Calculated properties

formula & symmetry & system & method & remark & result \\
\hline
MgPd2Ga & Fm-3m, #225 & substitutional In on the Mg site, 1 in 8 & SevenNet-0 (machine-learned potential) & - & substitutional energy 0.70 eV \\
YSc3Ni4 & R-3m, #166 & (10-10) surface plane, 6.4 Å film & r2SCAN meta-GGA & - & mean nearest-neighbor separation 2.597 Å; film thickness (nucleus to nucleus) 5.265 Å; shortest interatomic distance 2.392 Å \\
GeSiCSn & Pmm2 & (010) surface, 5.6 Å film & HSE12s & doubtful: it includes the strain energy of another functional's geometry & surface energy σ 1.32 J m-2 \\
MgRuNiGa & F-43m, #216 & (110) surface plane, 6.3 Å film & BEEF-vdW & - & work function Φ 4.52 eV \\
Cs5HF4 & I4/m, #87 & neutral vacancy on the Cs sublattice (next to 4 F and 2 H), 30-atom cell & DFT (PBEsol) & - & average outward breathing displacement of the defect's nearest neighbours 0.322 Å; maximum atomic displacement in the host lattice 0.331 Å \\
Na6OTe2 & P-3m1 & neutral Cu interstitial, 27-atom cell & HSE06 hybrid DFT & doubtful: the moment doesn't fit the electron count, so bands are partly filled on this k-mesh & computed widest DOS gap near the Fermi level E_F 1.752 eV; computed energy separation between the highest filled and lowest empty states 0.000 eV; net spin magnetisation per cell 0.750 μB; largest on-site spin moment 0.036 μB \\
HfZrNb2N4 & P3m1, #156 & (11-20) surface plane, 4.6 Å film & r2SCAN meta-GGA & - & near-Fermi-level density of states (DOS, window half-width ≈ 0.2 eV) 0.575 states/eV per atom \\
VSn3SSe7 & Cm & - & DFT-LDA & - & magnetic moment per atom 0.00 μ_B/atom \\
YZrAs & I4/mmm, #139 & (100) surface plane, 8.1 Å film & HISS & - & work function Φ 3.50 eV \\
CdAlAsSe & R3m & - & HSE06 hybrid DFT & - & unit-cell parameter a 4.125 Å; length of lattice vector c 20.73 Å; crystal density 4.783 g/cm^3; mean nearest-neighbor separation 2.485 Å; shortest interatomic distance 2.421 Å \\
LaAuS2 & C2/m, #12 & (010) surface plane, 6.9 Å film & r2SCAN+D3(BJ) & - & ionization potential 4.94 eV \\
Ba2TiSnS6 & P4mm, #99 & - & r2SCAN meta-GGA & - & average volume per atom 25.8 Å³ per atom \\
Ti5WRu4 & P4/mmm, #123 & (101) surface plane, 9.0 Å film & r2SCAN+SOC & - & near-Fermi-level density of states (DOS, window half-width ≈ 0.2 eV) 0.580 states/eV per atom \\
Cu3Mo2O9 & P-1 & H substituting for O (site 3 of 9), 1 in 18 & DFT (PBEsol) & doubtful: the cells may be in different spin or electronic states, so their differences needn't come from the stated change & substitutional energy 2.81 eV \\
Ca4S3 & R-3m, #166 & - & v2-sregTM & - & near-Fermi-level density of states (DOS, window half-width ≈ 0.2 eV) 0.203 states/eV per atom \\
InAl2PSb2 & Imm2, #44 & - & DFT (PBEsol) & - & Debye temperature (elastic) 285.6 K \\